Simulation summary

Task: estimate the HISS result for interstitial H at the interface between SiO2 and Si0.5Ge0.5(001) strained to the Si lattice (4.0 Å into the Si0.5Ge0.5 from interface 2, bonded to 2 Si at charge +1, bonded to 1 Si at charge -1, Fermi level at the VBM of Si0.5Ge0.5, against H2 molecules) (remark: one site in one model; its depth differs with its charge; not checked against measurements).
Answer: defect formation energy in charge state +1 0.92 eV

Task: estimate the DFT-r2SCAN result for a Ga-site vacancy close to the interface of Si3N4 on the polar Al0.25Ga0.75N faces (5.8 Å into the Al0.25Ga0.75N from interface 1, the metal face, (0001), of Al0.25Ga0.75N against Si3N4, at a site bonded to 4 N, Fermi level at the VBM of Al0.25Ga0.75N, against α-Ga) (remark: one site in one model; not checked against measurements).
Answer: defect formation energy in charge state 0 7.44 eV, defect formation energy in charge state -1 8.57 eV, defect formation energy in charge state -2 10.05 eV and defect formation energy in charge state -3 12.01 eV

Q: What does optB88-vdW//rev-vdW-DF2 give for COOH* on PhEt-covered Ru(10-15) (1.8 PhEt nm⁻²) (1.69 nm² cell, PhEt: ethylbenzene) (remark: the same calculation in rev-vdW-DF2 missed its lab check on clean surfaces)?
A: The ΔE_f (vs. H2O(g), CH4(g), H2(g)) is 0.64 eV.

Task: estimate the r²SCAN+rVV10//rev-vdW-DF2 result for CH3O adsorbed on Mo(110) precovered with 12.5 CO per nm² (1.12 nm² cell) (remark: the same calculation in rev-vdW-DF2 missed its lab check on clean surfaces).
Answer: ΔE_f (vs. CH4(g), H2O(g), H2(g)) -0.15 eV and coverage-induced change in adsorption energy from the clean surface (positive if weaker) 0.42 eV